Calculated properties

Calculations on the (001) facet of MoNi₂ (space group No. 63) (10.4 Å film) with SevenNet-0 (machine-learned potential) yield a surface energy of 2.1 J/m². With r2SCAN+rVV10, we obtain for the (112̄0) facet of Hf₂PtNiSi₂ (space group No. 160) (4.2 Å film) a surface energy of 2.4 J/m². With r2SCAN, we obtain for the (010) facet of CdHg₂S₂Se (space group No. 36) (7.3 Å film) a surface energy of 0.2 J/m². Calculations on the (101) facet of Sr₄IrAu (space group No. 123) (4.2 Å film) with PET-OMat-S (machine-learned potential) yield a surface energy of 0.3 J/m². With r2SCAN+D3(BJ)-ATM, we obtain for the (112̄0) facet of SrRh₂Zn (space group No. 166) (10.9 Å film) a surface energy of 1.4 J/m². Calculations on the (112̄0) facet of RuTlF₆ (space group No. 166) (11.5 Å film) with LDA (remark: doubtful: it includes the strain energy of another functional's geometry) yield a surface energy of 0.2 J/m². With PBEsol, we obtain for the (100) surface of CoPtCu2 (space group I4/mmm) (5.5 Å film) a surface energy of 2.1 J/m². With HISS, we obtain for the (001) facet of Ti₈In (space group No. 139) (7.8 Å film) (remark: doubtful: it includes the strain energy of another functional's geometry) a surface energy of 1.9 J/m².